Computed values

With RPA@PBEsol//r²SCAN+rVV10, we obtain for H2O adsorbed on Br-terminated Si(100)-(2×1) with one Br per dimer atom (molecular adsorption, coverage 0.85 nm⁻²) (remark: not checked against measurements) an adsorption energy, defined as E(adsorbate/surface) − E(surface) − E(free adsorbate) of -0.12 eV. With ωB97M-V//r²SCAN+rVV10, we obtain for CH2 on α-cristobalite SiO2(101) with 4.9 single silanols per nm² (molecular adsorption, coverage 0.61 nm⁻²) (remark: the same calculation in r2SCAN+rVV10 missed its lab check; at best metastable, as a reacted form is lower in r2SCAN+rVV10) an adsorption energy, defined as E(adsorbate/surface) − E(surface) − E(free adsorbate) of -0.80 eV. Calculations on SiH3(NiPr2) adsorbate on 4H-SiC(0001) with a complete Si–H termination layer (molecular adsorption, coverage 1.02 nm⁻²) with r²SCAN+rVV10 (remark: not checked against measurements) yield an adsorption energy, defined as E(adsorbate/surface) − E(surface) − E(free adsorbate) of -0.42 eV. With r²SCAN+rVV10, we obtain for HfCp2Cl2 adsorbed on bare α-MoO3(010) (molecular adsorption, coverage 0.77 nm⁻²) (remark: not checked against measurements; the gap nearly closes, so it's sensitive to the cell and method) an adsorption energy, defined as E(adsorbate/surface) − E(surface) − E(free adsorbate) of -0.59 eV. Calculations on amorphous Al2O3 bearing 7.2 OH per nm², with adsorbed TiI4 (molecular adsorption, coverage 0.90 nm⁻²) with RPBE-D3//r²SCAN+rVV10 (remark: not checked against measurements; partly dissociated, with a bond stretched by over 18%; one small patch, and a learned potential made the glass; the surface is metastable, as it has a lower form; a bond of the surface opens) yield an adsorption energy, defined as E(adsorbate/surface) − E(surface) − E(free adsorbate) of -1.33 eV. Calculations on SiMe2(NMe2)2 adsorbed on bare AlN(10-10) (molecular adsorption, coverage 1.08 nm⁻²) with ωB97M-V//r²SCAN+rVV10 (remark: not checked against measurements; at best metastable, as a reacted form is lower in r2SCAN+rVV10) yield an adsorption energy, defined as E(adsorbate/surface) − E(surface) − E(free adsorbate) of -2.82 eV. With HSE06-D3//r²SCAN+rVV10, we obtain for HfCl4 adsorbed on hydroxylated bixbyite Y2O3(111), with 3.1 bridging OH per nm² (coverage 0.52 per nm², intact) (remark: not checked against measurements; at best metastable, as a reacted form is lower in r2SCAN+rVV10; a bond of the surface opens) an adsorption energy, defined as E(adsorbate/surface) − E(surface) − E(free adsorbate) of -3.94 eV. With rev-vdW-DF2//r²SCAN+rVV10, we obtain for H2S precursor or reactant on an unpassivated monoclinic ZrO2(-111) surface (molecular adsorption, coverage 0.75 nm⁻²) (remark: not checked against measurements; at best metastable, as a reacted form is lower in r2SCAN+rVV10) an adsorption energy, defined as E(adsorbate/surface) − E(surface) − E(free adsorbate) of -0.75 eV. Calculations on RhCl(PF3)2 adsorption on Si-terminated MnP-type RhSi(011), axes ordered b < a < c with r²SCAN+rVV10//rev-vdW-DF2 (remark: the same calculation in rev-vdW-DF2 missed its lab check) yield an energy of adsorption (negative = exothermic) of -4.12 eV and an E_form (ref. Rh(s), HCl(g), HF(g), PH3(g), H2(g)) of -7.27 eV. Calculations on HCHO on an otherwise clean Co(0001) surface (molecular adsorption, coverage 1.19 nm⁻²) with RPBE (remark: the same calculation in r2SCAN+rVV10 missed its lab check) yield an adsorption energy, defined as E(adsorbate/surface) − E(surface) − E(free adsorbate) of -0.34 eV. With r²SCAN+rVV10, we obtain for SiH3(NMe2) adsorbed on amorphous HfO2 with 6.7 OH per nm² (molecular adsorption, coverage 0.84 nm⁻²) (remark: not checked against measurements; one small patch, and a learned potential made the glass) an adsorption energy, defined as E(adsorbate/surface) − E(surface) − E(free adsorbate) of -1.05 eV. With r²SCAN+rVV10, we obtain for SnCl4 on Ir(111) with one fcc-hollow O per four surface Ir atoms in a (2×2) arrangement (molecular adsorption, coverage 0.98 nm⁻²) (remark: not checked against measurements; at best metastable, as a reacted form is lower in r2SCAN+rVV10) an adsorption energy, defined as E(adsorbate/surface) − E(surface) − E(free adsorbate) of -2.58 eV. With optB88-vdW//rev-vdW-DF2, we obtain for RhF3* on Rh(111) (remark: the same calculation in rev-vdW-DF2 missed its lab check; some starts fell apart, so it may be short-lived) an energy of adsorption (negative = exothermic) of -3.75 eV and a ΔEf (vs. Rh(s), HF(g), H2(g)) of 0.82 eV. Calculations on AlMe3 adsorbed on bare Cu2O(111) (molecular adsorption, coverage 0.81 nm⁻²) with RPA+rSE@PBEsol//r²SCAN+rVV10 (remark: not checked against measurements; counts from the monomer, though the vapour can be largely dimers; at best metastable, as a reacted form is lower in r2SCAN+rVV10) yield an adsorption energy, defined as E(adsorbate/surface) − E(surface) − E(free adsorbate) of -2.56 eV. With RPBE-D3//r²SCAN+rVV10, we obtain for ClF3 on a chlorinated rutile TiO2(110) slab with 2.6 terminal and 2.6 bridging Cl per square nanometre (molecular adsorption, coverage 0.87 nm⁻²) (remark: not checked against measurements; depends on the slab's thickness; at best metastable, as a reacted form is lower in r2SCAN+rVV10) an adsorption energy, defined as E(adsorbate/surface) − E(surface) − E(free adsorbate) of -0.72 eV. Calculations on (2,4-dimethylpentadienyl)(ethylcyclopentadienyl)ruthenium adsorbed on Si0.5Ge0.5(100)-(2×1), with one H on each dimer atom (molecular adsorption, coverage 0.82 nm⁻²) with RPBE-D3//r²SCAN+rVV10 (remark: not checked against measurements; one random arrangement of the alloy) yield an adsorption energy, defined as E(adsorbate/surface) − E(surface) − E(free adsorbate) of -0.58 eV.